Computed values

Ra₂ScPtO₆ in Fm3̄m, nickel replacing platinum (Ni_Pt), site fraction 1/4; r2SCAN; spin polarisation in the vicinity of the Fermi level: -36.35 %
Hf₃VS₄Se₄ in Pm, ultrathin sheet, N = 2 layers; r2SCAN+D3(BJ); spin polarisation in the vicinity of the Fermi level: 79.45 %; maximum site-projected spin moment: 1.246 μ_B
ordered Hf₀.₈Zr₀.₂Co in P4/mmm; r2SCAN; spin polarisation in the vicinity of the Fermi level: 68.80 %
A-type Tb₂O₃(101̄1), 8.3 Å thick layer; PBEsol; spin polarisation in the vicinity of the Fermi level: -92.65 %; maximum site-projected spin moment: 5.961 μ_B